Calculated properties

crystal; system; method; remark; IAO atomic charge of nitrogen in the electronic ground state [e]
SiO2 film on Si3N4; "N atom (bonded to 2 Si at 1.73 to 1.76 Å and 1 P at 1.76 Å; bonded to the added P; 1.9 Å into the amorphous Si3N4 from the interface) at a Si dangling bond (backed by three N) with P in place of the Si (charge 0; 2.1 Å into the amorphous Si3N4 from the interface) in a stack"; hybrid DFT (HSE06); one small model of the interface; -1.05
Si(001)–Si3N4 interface; "N atom (bonded to 1 H at 1.02 Å and 2 Si at 1.71 to 1.76 Å; 3.2 Å from the defect's centre; 0.2 Å into the amorphous Si3N4 from the interface) at interstitial H (charge +1; 0.9 Å into the amorphous Si3N4 from the interface) in a stack"; hybrid DFT (HSE06); "one small model of the interface; a bond of the stack has broken"; -0.99
monoclinic HfO2(001) on amorphous SiO2; "added N atom (bonded to 1 O at 1.19 Å, 1 Si at 1.85 Å and 1 Hf at 2.44 Å; 0.6 Å into the amorphous SiO2 from the interface) at an O vacancy with added N (charge +3; 0.6 Å into the amorphous SiO2 from the interface) in a stack"; hybrid DFT (HSE06); "one small model of the interface; includes a wider rearrangement of the stack; atoms move off their sites; the atoms were relaxed in a higher electronic state"; -0.16
Si3N4/Al0.25Ga0.75N stack with interfaces on the polar Al0.25Ga0.75N faces; "N atom (bonded to 1 H at 1.02 Å, 1 Si at 1.71 Å and 1 Ga at 1.89 Å; 3.9 Å from the defect's centre; 1.2 Å into the amorphous Si3N4 from the interface at the metal face (0001) of Al0.25Ga0.75N) at interstitial H (charge -1; 0.9 Å into the amorphous Si3N4 from the interface at the metal face (0001) of Al0.25Ga0.75N) in a stack"; hybrid DFT (HSE06); "one small model of the interface; a bond of the stack has broken"; -1.00